DFT results

| crystal | symmetry | system | theory | remark | result |
|---|---|---|---|---|---|
| nickel disilicide | Fm3̄m | unsupported Ø 1.97 nm nanowire with [110] axial orientation, made, 89 atoms per unit cell, composition Ni₃₀Si₅₉, T = 300 K, transport along the wire axis | PBEsol on rescaled r²SCAN geometries | not checked against measurements; the k-mesh may miscount a channel | ballistic-limit conductance (chemical potential shift Δμ = -0.2 eV) 18.3 G₀; ballistic-limit conductance (chemical potential shift Δμ = -0.1 eV) 20.2 G₀; ballistic-limit conductance (chemical potential shift Δμ = +0.1 eV) 18.7 G₀; ballistic-limit conductance (chemical potential shift Δμ = +0.2 eV) 22.2 G₀ |
| CHF₃ on 4H-SiC(0001) terminated by one OH group per surface Si atom | - | molecularly adsorbed at 1.02 per nm² | rev-vdW-DF2//r²SCAN+rVV10 | not checked against measurements; an idealized termination | adsorbate binding energy E_b (more negative = stronger binding) -0.19 eV |
| InGaZnO₄ in the amorphous phase | - | Zn atom (neighbours O at 1.98, 2.12, 2.14 and 2.20 Å; H at 1.64 Å; nearest metal Zn at 2.69 Å; 1.64 Å from the defect) at an O vacancy holding one H (charge -1; as H on metal; the missing O was bonded to 1 In, 1 Ga and 2 Zn; nearest metals Zn at 1.9 Å, Zn at 2.1 Å, In at 2.7 Å, Ga at 2.7 Å and Zn at 3.1 Å) | LAK on r²SCAN geometries | such values missed their lab check; a learned potential made the glass; metals trap two of the electrons, and in HSE06 such forms are almost never as stable as charge +1 | C_Q(⁶⁷Zn) 26.1 MHz; asymmetry parameter of the nuclear quadrupole interaction 0.24 |
| Co replacing Al at the (112)[11̄0] STGB in θ-CuAl₂ | - | one impurity atom per 0.83 nm² | PBEsol | not checked against measurements; a lower, rearranged form isn't counted; the fracture surfaces are metastable | solute-induced change in the work of separation per solute atom in the Rice-Wang model, solute staying where cleavage leaves it (negative = embrittling) 1.04 eV |
| amorphous Si3N4 with 4.3 NH2 and 4.3 NH per nm² | - | MoOF4 adsorbed on a full inhibitor layer of acetylacetone (enol) (bound by Hacac + NH2* → C5H7O2* + NH3; 3.4 per nm²), less one molecule per cell,, 1.16 nm² cell | rev-vdW-DF2//r²SCAN+rVV10 | not checked against measurements; one patch of a glass that a learned potential made; the slab has a lower form | ΔE_ads for the molecularly adsorbed state (negative = stable) -1.07 eV |
| chromium–ruthenium neutral-atom pair in isolation | - | screened-to-unscreened ratio of the internuclear potential, for the lowest state found | scalar-relativistic r²SCAN | not checked against measurements | screening function at r = 2 Å -0.000218 |
| asymmetric 43.2° grain boundary (5 -8 4)/(-10 -2 1) (Σ35) in fcc Rh | - | - | PBEsol | not checked against measurements | grain boundary energy (γ_gb) 1.9 J m⁻² |
| dehydrated a-SiO₂ surface carrying free OH groups (1.4 per nm²) alongside strained, exposed Si atoms | - | C atom (in C2H5O; bonded to 2 H, O and C) of reacted Si(OEt)4 (split into C6H15O3Si (on O) and C2H5O (on Si)), θ = 0.69 nm⁻² | HSE06 ΔSCF on r²SCAN+rVV10 geometries | its lab check passed, but had no case like this; one small patch, and a learned potential made the glass; the surface is metastable, as it has a lower form; other products may be lower | C 1s binding energy (referenced to the vacuum level of the adsorbate-free surface, calibrated to one measured line) 292.27 eV |
| H-terminated Si(100)-(2×1) with one H per dimer atom | - | reaction Si-H* + AlEt3 → Si-AlEt2* + C2H6 (ligand exchange on a hydrogen-ended surface), 1.18 nm² simulation cell | transition-state theory on rev-vdW-DF2//r²SCAN+rVV10 | not checked against measurements | log10 of the rate constant in s⁻¹ from the adsorbed state at 100 °C 2.0; log10 of the rate constant in s⁻¹ from the adsorbed state at 200 °C 4.2; log10 of the rate constant in s⁻¹ from the adsorbed state at 300 °C 5.7; log10 of the rate constant in s⁻¹ from the adsorbed state at 400 °C 6.7 |
| tBuCOOH adsorbed on bare TiN(100) | - | molecularly adsorbed at 0.86 per nm² | r²SCAN+rVV10 | this method missed its lab check; at best metastable, as a reacted form is lower in r2SCAN+rVV10 | adsorbate binding energy E_b (more negative = stronger binding) -1.31 eV |
| amorphous In-Ga-Zn oxide (In:Ga:Zn = 1:2:1) | - | H atom (of a hydroxyl; nearest O at 0.969 and 2.32 Å; its O has Ga at 2.15 Å (which has 5 O), In at 2.19 Å (6 O), In at 2.27 Å (3 O)) at interstitial H (charge -1; as a hydroxyl; nearest metals In at 2.6 Å, Ga at 2.6 Å, In at 2.6 Å, Ga at 2.9 Å and Ga at 3.3 Å) | HSE06 on r²SCAN geometries | such values missed their lab check, which had only other elements; a learned potential made the glass; metals trap two of the electrons, and in HSE06 such forms are almost never as stable as charge +1; includes a lasting rearrangement of the glass | C_Q(²H) 0.290 MHz; asymmetry parameter of the nuclear quadrupole interaction 0.01 |
| wurtzite AlN with Zn on 8.33% of the cation sites and Zr on 8.33% of the cation sites | - | stress-free, one quasi-random Al40Zn4Zr4N48 cell | r²SCAN+rVV10 | this method missed its lab check | thickness-mode electromechanical coupling coefficient kt² 8.5 % |
| Si–O bond cleavage in Si(OH)₃-OAl(OH)₂(H₂O) (aluminum silicate cluster model) by HF in aqueous solution | - | extra explicit waters: 3, etchant: 1 M, mechanism: associative | LC-ωPBE-D3(BJ)/SMD//B3LYP-D4 | this method missed its lab check; includes the metal's uptake of water; the metal may hold too few waters; forms with a further bridge, which can be much lower, were left out | ΔG of the reactant complex vs. separated reactants (25 °C) -18.2 kJ mol⁻¹; relative Gibbs free energy of TS1 (Si-F bond forming and 2 H transfers, 25 °C, separated reactants set to zero) 43.6 kJ mol⁻¹; Gibbs free energy of the first intermediate (adduct) relative to the separated reactants at 25 °C 34.9 kJ mol⁻¹; ΔG(IM2) relative to isolated reactants (adduct, T = 25 °C) 15.5 kJ mol⁻¹; TS3 free energy referenced to the free reactants (H transfer, 25 °C) 27.7 kJ mol⁻¹; G(INT3, adduct) − G(separated reactants) at 25 °C 24.3 kJ mol⁻¹ |
| adsorbed layer of nitrogen atoms on the Si termination of HfSi(210) (lattice constants a > c > b) | - | periodic surface cell of 1.07 square nanometres | harmonic free energies on RPBE//rev-vdW-DF2 | not checked against measurements; rough, and ignores reactions; a lower bound, as no denser layer was counted | equilibrium θ under N₂ (10 Pa, 200 °C) 7.5 per nm² |
| 4-atom Mo cluster on hydroxylated monoclinic HfO2(-111), with 2.3 terminal OH and 2.3 bridging OH per nm² | - | minimum-energy surface-parallel geometry | r²SCAN+rVV10 | - | r_min(Mo-Mo) within the cluster 2.24 angstrom; shortest adsorbate–O(surface) distance 2.14 angstrom; cluster net charge from Bader analysis 0.64 e; net Hirshfeld spin moment of the cluster 1.6 μ_B; cluster–support adhesion energy, E_adh (gas-phase cluster fixed in the adsorbed geometry as reference, positive for binding) 5.44 eV |
| gadolinium and tantalum co-doped tetragonal-phase HfO₂ (P42/nmc), at 12.5% and 12.5% of cation sites, respectively | - | cell and ions relaxed to zero stress, single Hf₂₄Gd₄Ta₄O₆₄ SQS cell | r²SCAN | not checked against measurements; the tetragonal cell has distorted in this method | shortest axis of the pseudocubic unit cell 5.104 angstrom; pseudocubic lattice parameter b_pc, with a_pc ≤ b_pc ≤ c_pc 5.126 angstrom; longest pseudocubic lattice parameter 5.257 angstrom |